DFT results

vdW-DF2 run on Tl2SbBi (P4/mmm, tetragonal), P = 6 GPa (remark: doubtful) finished: DOS at EF = 0.521 states/eV per atom, average band velocity magnitude at EF = 6.493 10⁵ m/s
DFT (PBEsol) run on Sr2Mn2ZnSn3 (I4mm, tetragonal) finished: DOS at EF = 0.605 states/eV per atom, spin polarization near the Fermi level = -32.86 %, highest spin moment of any atom = 3.049 Bohr magnetons
DFT (PBE) run on ZrC (P6_3/mmc, hexagonal) finished: DOS at EF = 0.149 states/eV per atom, average band velocity magnitude at EF = 6.611 10⁵ m/s
DFT-LDA run on Ti3NiSi4 (Pm, monoclinic), P = 7.5 GPa finished: DOS at EF = 0.488 states/eV per atom